Computed values

At the r²SCAN level, Cl substituted for Ti at the (131) twin boundary in TiSi2 (C54 structure) (coverage of 1.37 solute atoms per nm², with c the longest axis and a the shortest) (remark: not checked against measurements) shows an energy of segregation from the same kind of site in bulk TiSi2 to the most stable site (negative if bound) of -1.24 eV.

According to PBE0-D3(BJ), the gas-phase reaction Ni(PMe3)3 → Ni(PMe3)2 + PMe3 (remark: this method missed its lab check) has a reaction enthalpy for bond cleavage at 298 K of 143.8 kJ/mol and a reaction entropy ΔS_r (298 K, 1 bar) of 153 J/(mol K).

According to transition-state theory on optB88-vdW//r2SCAN+rVV10 (no better than guessing on published processes), the initial uptake of tricarbonyl(1,3-cyclohexadiene)ruthenium after the inhibitor acetylacetone (enol) (100 Pa; a layer with a one-molecule gap in each cell wherever it stays) on bare TiN(100) versus amorphous SiO2 with 4.1 OH per nm² (p_precursor = 10 Pa) (remark: r2SCAN+rVV10 missed its lab check on sticking probabilities; first steps on ideal surfaces, not a film's selectivity; one patch of a glass that a learned potential made; the limits are for a further step that takes 1 s or no time; the slab has a lower form; this approach missed its lab check on selectivity; uptake on SiO2 may be too low; uptake on TiN(100) may be too low) has a lower bound on log10 of the TiN(100):SiO2 uptake-rate ratio at 150 °C of -22.6, a lower bound on log10 of the TiN(100):SiO2 uptake-rate ratio at 250 °C of -18.3, a lower bound on log10 of the TiN(100):SiO2 uptake-rate ratio at 350 °C of -15.4, an upper bound of the log10 uptake-rate ratio of TiN(100) to SiO2 at 150 °C of -14.1, an upper bound of the log10 uptake-rate ratio of TiN(100) to SiO2 at 250 °C of -9.9 and an upper bound of the log10 uptake-rate ratio of TiN(100) to SiO2 at 350 °C of -8.5.

According to r²SCAN, a suspended (110)-oriented film, 0.57 nm in thickness, of tetragonal copper dialuminide (CuAl2) [I4/mcm, No. 140] (ordered oxygen adsorption at 4.9 atoms/nm² on the upper face of a slab of 5 atomic planes, each side ending in Al initially 1.35 Å from the Al plane beneath) has a geometry-optimised interlayer separation (layers 1 and 2 from the top) of 1.597 Å, a geometry-optimised interlayer separation (layers 2 and 3 from the top) of 0.499 Å and a geometry-optimised interlayer separation (layers 3 and 4 from the top) of 0.986 Å.

At the HSE06 on r2SCAN geometries level, interstitial H (charge 0; as H on metal; nearest metals Zn at 1.7 Å, In at 2.5 Å, Ga at 2.6 Å, In at 2.7 Å and In at 2.7 Å) in amorphous In-Ga-Zn-O (In:Ga:Zn = 2:1:1) (remark: not checked against measurements; a learned potential made the glass; this form is never the stable one in HSE06) shows an overall ESR hyperfine broadening from In, Ga and H nuclei (standard deviation σ) of 21.5 mT, an rms EPR linewidth ΔB_rms (whole pattern, In, Ga and H hyperfine structure, top-contributing nucleus left out) of 13.9 mT and a spin PR (fraction of the ~170-atom supercell) of 0.032.

According to scalar-relativistic CCSD(T), an isolated neutral Mn–Ge atom pair (vs. E_cm, classical scattering on the repulsive part of V(r), lowest state found) (remark: not checked against measurements; less sure, as one determinant describes the pair poorly) has a momentum-transport cross section for collisions at 100 eV of 3.69 Å² and a momentum-transport cross section for collisions at 300 eV of 2.26 Å².

According to r2SCAN with semicore states, an O atom (bonded to 4 In at 2.05 to 2.52 Å) in low-density amorphous InGaZnO4 (4.75 g/cm³) (sample 1, generated by quenching, no defect introduced) (remark: such values missed their lab check; a learned potential made the glass; the sign means little, as η is near 1) has an oxygen-17 quadrupolar coupling C_Q of -1.93 MHz.

At the r2SCAN+rVV10 level, a free-standing (011) film of 8 cation layers cut from monoclinic (P21/c) ZrO2 (bare) (remark: not checked against measurements; the k-mesh can miss a band edge) shows an E_vac − E_VBM averaged over both surfaces of 6.30 eV, an E_vac − E_CBM averaged over both faces of 2.11 eV and a computed E_g (counting any surface states) of 4.2 eV.

At the RPBE level, the Σ = 17 symmetrical [001] tilt boundary on the (530) plane in f.c.c. aluminum (remark: not checked against measurements) shows a W_sep of 1.41 J m-2.

According to r²SCAN, La-doped polar orthorhombic Hf0.5Zr0.5O2 (Pca2₁) with La on 12.5% of cation sites and charge-compensating vacancies on 3.12% of O sites ((001) film, in-plane biaxial strain 0%, a single quasi-random Hf14Zr14La4O62 configuration) (remark: not checked against measurements) has a cell parameter a of 5.308 Å, a unit-cell parameter b of 5.125 Å and a cell parameter c of 5.173 Å.

According to TASK on r2SCAN geometries, GaAs (F-43m) at a substitutional Si doping level of 6.9×10²⁰ cm⁻³ (Ga-site dopant fraction x = 3.12%) (neutral dopants arranged periodically, fixed undoped r2SCAN cell, without spin-orbit interaction) (remark: the same calculation in HSE06 missed its lab check) has a shift of the absorption onset to higher energy on filling the rigid bands of the undoped host with as many electrons of 0.728 eV, an optical mass m_opt of the unperturbed host bands filled to the same electron concentration of 0.209 m0 and a bare plasma frequency ω_p of the pristine host under rigid-band n-type doping to the same carrier density of 2.13 eV.

At the a collision-limit estimate on ωB97M(2)//PBE0-D3(BJ) level, the gas-phase reaction [LaH3]2 → 2 LaH3 (remark: not checked against measurements) shows a maximum possible log10 k∞ at 200 °C, k∞ in s⁻¹ of -14.7, a maximum possible log10 k∞ at 300 °C, k∞ in s⁻¹ of -8.8 and a maximum possible log10 k∞ at 400 °C, k∞ in s⁻¹ of -4.7.

At the HSE level, P on Si's site next to interstitial H in 4H-SiC [P63mc] (on the hexagonal site of Si, net spin 0 μB at charge +2 and 1 μB at charge +1, in a metastable form at charge +2) (remark: one charge is never the lowest (negative U); the pair isn't bound at some charges; such energies were too low in their lab check) shows a vertical photoionization energy for electron emission from charge state +1 of 2.90 eV and a vertical luminescence energy for valence-band hole capture, initial defect charge +1 of 0.24 eV.

According to ωB97M-V//r2SCAN+rVV10, the reaction Al(OH)* + F* + H2O(g) → Al(OH)2* + HF(g) at a top Al atom (originally bonded to 3 O and 3 F) on fluorinated alpha-Al2O3(0001), 15.3 F/nm² (periodic surface cell, 1.37 nm² in area) (remark: not checked against measurements) has a reaction energy of ligand uptake of 0.27 eV.

At the optB88-vdW//r2SCAN+rVV10 level, MoCl5 adsorbed on a full inhibitor layer of hexanethiol (bound by HexSH → C6H13S* + ½ H2; 6.1 per nm²), less one molecule per cell, on W(110) (clean surface) (1.48 nm² of surface per supercell) (remark: not checked against measurements; it binds more strongly between the inhibitors; the adsorbed precursor is ionized, so this holds only at about one per cell; the reference layer relaxed to a lower form) shows a molecular adsorption energy, E(surface + molecule) − E(surface) − E(molecule) of -1.80 eV.

According to r2SCAN+rVV10, MoOCl4 adsorbed on Ru(0001), with a quarter layer of O in hcp hollows (2×2) (1.01 nm² cell) (remark: not checked against measurements) has a molecular adsorption energy, E(surface + molecule) − E(surface) − E(molecule) of -3.51 eV.